Computed values

crystal  space group  system  functional  remark  result
CdZn3S2Se2  R3m  (11-20) in-plane biaxial strain of -1.2%  r2SCAN  -  lowest optical-branch frequency at the BZ center (negative for an imaginary mode) 36.18 1/cm; average high-frequency dielectric constant 5.947; static refractive index n(0) averaged over directions 2.439
TmVO4  I4_1/amd  -1% axial strain in the [110] direction  PBE  -  largest on-site spin moment 1.854 μ_B; E_strain 0.320 meV per atom; applied uniaxial stress (σ > 0 for tension) -0.668 GPa
Hg2Ca2AsSb  P4mm  -  PET-OMat-S (machine-learned potential)  -  volume 31.5 Å³ per atom
Sr11Co2Si10  C2/m  -  PBE  -  cell length a 19.41 Å; unit-cell parameter b 4.628 Å; c 14.50 Å; interaxial angle β in the conventional cell 110.6 deg
BaGe  Cmcm  -  revPBE  -  E_f -0.70 eV atom⁻¹
ordered Ta0.5Nb0.5P  C2  -  r2SCAN  -  E_f -1.06 eV atom⁻¹
ScGaAl2O6  R3  -  SevenNet-l3i5 (machine-learned potential)  -  bulk modulus K 200 GPa
ordered Sb2Te0.75Se2.25  Pm  -  optB88-vdW  -  harmonic mean of the directional hole effective masses 0.767 m_0
Ga4Al2P5As  Pmm2  -1% axial strain in the [010] direction  PBEsol  -  conduction-band effective mass 0.37 m_0
CsCl-type PdAl  -  (110) in-plane biaxial strain of +0.5%  PBE  without LO-TO splitting  highest-frequency Γ mode without LO–TO splitting 226 1/cm
HfZr2CN2  C2  C2-type order, 56% pairs of dissimilar atoms  PBE  -  crystallographic density Dx 9.025 g/cm^3; average nearest-neighbor distance 2.286 Å; cell length a 5.650 Å; unit-cell parameter b 9.801 Å; c 5.646 Å; interaxial angle β in the conventional cell 109.3 deg
GeSi2N4  P21/m  -3.6% biaxial strain in the (001) plane  PBEsol  -  calculated band-gap energy 3.64 eV